Calculated properties

| Compound | System | Method | Remark | Gibbs free energy increase at 25 °C between the two points that define the ωB97M-V barrier [kJ mol⁻¹] |
|---|---|---|---|---|
| H3PO4-mediated Sc–O bond scission in the Sc2O3 model cluster Sc(OH)2(H2O)-OSc(OH)2(H2O) in water | plus 3 explicit H2O, etchant conc. 1 M, route beginning with attachment of the incoming group to the metal | B3LYP-D4/C-PCM | this method missed its lab check; the metal has fewer neighbors than in many solids, so may react far more easily than its film; the metal may hold too few waters; ωB97M-V's barriers on metals are below measured ones; forms with a further bridge, which can be much lower, were left out | 50.4 |
| the aqueous cleavage of the Si-N bond of Si(OPO(OH)2)(OH)2-NHSiH3 (a cluster model of nitride in phosphoric acid) by F⁻ | 3 further explicit waters, etchant at 1 mol/L, associative path | B3LYP-D4/C-PCM | this method missed its lab check; ωB97M-V's Si-N barriers are far below those from measured etch rates | 28.5 |
| aqueous cleavage of the Si-C bond of SiF-CH2 at a corner of the cage Si4(CH2)6, whose other corners bear H (a cluster model of SiC) by acid hydrolysis with H3O⁺ | 1 M etchant, +3 explicit H2O, direct reaction, no adduct formed | B3LYP-D4/C-PCM | this method missed its lab check; probably too high, as the hydronium must stay beside the bond | 193.9 |
| Ge-H bond scission by HF in GeH(GeH3)2-H (a Ge model cluster) in water | 1 further explicit water, etchant at 1 mol/L, direct path with no adduct | B3LYP-D4/C-PCM | this method missed its lab check; ωB97M-V's barriers for Ge and SiGe are far above those from measured etch rates | 158.9 |
| aqueous scission of the silicon–oxygen bond in Si(OSiH3)2Cl-OSiH3 (a molecular model for SiO2) by HF in the presence of H3O⁺ | 3 additional explicit water molecules, 1 M preassociated etchant, associative pathway | B3LYP-D4/C-PCM | this method missed its lab check | 79.3 |
| the aqueous cleavage of the Zr-O bond of Zr(OH)3-OZr(OH)3 (a cluster model of ZrO2) by HF | 3 further explicit waters, etchant at 1 mol/L, a path on which the metal first binds the new group | B3LYP-D4/C-PCM | this method missed its lab check; the metal has fewer neighbors than in many solids, so may react far more easily than its film; the metal may hold too few waters; ωB97M-V's barriers on metals are below measured ones; forms with a further bridge, which can be much lower, were left out | 49.9 |
| hydrolysis of the Si–C bond of Si(OSiH3)3-CH3 (a low-k organosilicate cluster model) in aqueous solution | microsolvated by 3 additional waters, in pure water, associative channel | B3LYP-D4/C-PCM | this method missed its lab check | 221.9 |
| H3PO4-induced Si–N bond scission at the Si(OH)2-NH unit of the silicon nitride model ring Si(OH)2NH(SiH2NH)3 in water | 3 extra explicit H2O, [etchant] = 1 M, associative pathway | B3LYP-D4/C-PCM | this method missed its lab check; ωB97M-V's Si-N barriers are far below those from measured etch rates | 32.7 |